[MS-PBEl] RaAuSF (P4/nmm): effective mass of electrons = 0.27 m₀
[mBJ] LiBeP (P4/nmm), +1.5% uniaxial deformation along [001]: effective mass of electrons = 0.35 m₀